[r2SCAN] monoclinic Mg2Mn3Si [C2, #5]: shear modulus μ = 57 GPa, Young's modulus E = 132 GPa
[r²SCAN+U] triclinic CaSmNiFeO6 [P-1, #2]: shear modulus μ = 79 GPa, Young's modulus E = 205 GPa
[r2SCAN] tetragonal Mn2AlSn3Si3 [I4mm, #107]: shear modulus μ = 41 GPa, Young's modulus E = 105 GPa
[r²SCAN+rVV10] MgGeAs2 [I-42d]: shear modulus μ = 29 GPa, Young's modulus E = 75 GPa
[r2SCAN] orthorhombic bismuth orthoniobate [Imm2, #44]: shear modulus μ = 29 GPa, Young's modulus E = 67 GPa
[r²SCAN+rVV10] CaAuSb [F-43m]: shear modulus μ = 33 GPa, Young's modulus E = 85 GPa
[PBEsol] tetragonal Ti2VRu6Ge3 [I4/mmm, #139]: shear modulus μ = 126 GPa, Young's modulus E = 326 GPa
[r²SCAN+U] monoclinic Mo2Si2O7 [C2/m, #12]: shear modulus μ = 73 GPa, Young's modulus E = 194 GPa
[r2SCAN] YNi2Al3 [P6/mmm]: shear modulus μ = 78 GPa, Young's modulus E = 194 GPa
[r2SCAN] tetragonal tungsten silicide: shear modulus μ = 208.2 GPa, Young's modulus E = 482 GPa; vs experiment: shear modulus = 204 GPa, Young's modulus = 468 GPa
[r²SCAN+rVV10] Na2CdOF2 [I4/mmm]: shear modulus μ = 43 GPa, Young's modulus E = 111 GPa
[PBEsol] tetragonal Ti2Co3CuGa2 [P4/nmm, #129]: shear modulus μ = 81 GPa, Young's modulus E = 212 GPa
[r²SCAN+rVV10] monoclinic Pt3CuSnGe3 [Pm, #6]: shear modulus μ = 41.7 GPa, Young's modulus E = 114 GPa
[r²SCAN+U] monoclinic V2MoO6 [P21/c, #14]: shear modulus μ = 117 GPa, Young's modulus E = 302 GPa
[PBEsol] tetragonal YFeC [P42/mmc, #131]: shear modulus μ = 69 GPa, Young's modulus E = 177 GPa
[r²SCAN+rVV10] monoclinic Pb5HfO8 [P2/m, #10]: shear modulus μ = 14 GPa, Young's modulus E = 39 GPa